LAK on r2SCAN geometries gives an O atom (bonded to 1 In, 1 Ga and 1 Zn; 2.96 Å from the defect) at an O vacancy (charge +2; the missing O was bonded to 2 In, 1 Ga and 1 Zn; nearest metals Ga at 2.1 Å, In at 2.3 Å, Zn at 2.5 Å, In at 2.7 Å and Ga at 3.6 Å) in amorphous indium gallium zinc oxide with an atomic ratio of In:Ga:Zn = 1:3:2 (remark: such values missed their lab check; a learned potential made the glass; includes a lasting rearrangement of the glass) a C_Q (e²qQ/h) of ¹⁷O of 4.00 MHz. HSE06 on r2SCAN geometries gives an O atom (bonded to 3 Ga; 3.14 Å from the defect) at an O vacancy holding one H (charge -1; as H on metal; the missing O was bonded to 3 Ga; nearest metals Ga at 2.1 Å, Ga at 2.2 Å, Ga at 2.3 Å, Ga at 3.1 Å and Ga at 3.7 Å) in amorphous In-Ga oxide (In:Ga = 1:5) (remark: such values missed their lab check; a learned potential made the glass; metals trap two of the electrons, and in HSE06 such forms are almost never as stable as charge +1; includes a lasting rearrangement of the glass) a C_Q (e²qQ/h) of ¹⁷O of 4.76 MHz. r2SCAN meta-GGA gives an O atom (bonded to 3 In and 1 Ga; 3.68 Å from the defect) at interstitial H (charge -1; as H on metal; nearest metals In at 1.9 Å, In at 2.3 Å, In at 2.9 Å, Ga at 3.1 Å and Ga at 3.4 Å) in amorphous indium gallium zinc oxide with an atomic ratio of In:Ga:Zn = 10:1:1 (remark: such values missed their lab check; a learned potential made the glass; usually not the lowest form at this charge) a C_Q (e²qQ/h) of ¹⁷O of 2.18 MHz and an asymmetry parameter of the nuclear quadrupole interaction of 0.69. HSE06 on r2SCAN geometries predicts that an O atom (bonded to 2 In, 1 Ga and 1 Zn; 3.10 Å from the defect) at an O vacancy (charge +2; the missing O was bonded to 2 In and 2 Zn; nearest metals Zn at 2.3 Å, In at 2.6 Å, Zn at 2.8 Å, In at 2.8 Å and Ga at 3.1 Å) in amorphous In-Ga-Zn oxide (In:Ga:Zn = 5:1:3) (remark: such values missed their lab check; a learned potential made the glass; includes a lasting rearrangement of the glass) has a C_Q (e²qQ/h) of ¹⁷O of -3.37 MHz.